- BiSbSeTe2 (space group R3m), sheet, 1 layer: PBE+D3(BJ) (remark: doubtful) valence band maximum below the vacuum level 4.96 eV
- Pd (space group Fm-3m), (111) surface, 6.7 Å film: DFT (r2SCAN) computed energy gap 0.00 eV [expt.: bulk Pd (Fm-3m): band gap = 0 eV (a metal, no gap)]
- Al₂GaSb₃ (space group P3m1, trigonal): DFT (r2SCAN) unit-cell parameter a 4.346 Å, c-axis length 21.51 Å
- ordered Sn₀.₅Ge₀.₅Se₂ (space group I4̄, tetragonal): DFT (PBEsol) density 4.931 g/cm3, average nearest-neighbor distance ⟨d_NN⟩ 2.403 Å, unit-cell parameter a 5.811 Å, c-axis length 10.12 Å, average distance d_avg from Se to the 2 nearest atoms 2.465 Å
- PtIrSi₂ (space group P2₁/m, monoclinic): DFT (LDA) density of electronic states g(E) within roughly 0.4 eV on either side of the Fermi level 0.166 states/eV per atom
- AlB2-type YB₂(112̄0) slab, 11.5 Å thin film: DFT (r2SCAN) (remark: doubtful: it includes the strain energy of another functional's geometry) surface energy σ 2.10 J m-2
- CrYO₃ (space group Pnma, orthorhombic): PET-OMat-S (machine-learned potential) (remark: not the ground state) volume per atom 11.4 Å3/atom
- ScMg₃ (space group Pm3̄m, cubic), substitutional Cd on the Mg site, 1-in-24 replacement: DFT (PBE) density of electronic states g(E) within roughly 0.4 eV on either side of the Fermi level 0.843 states/eV per atom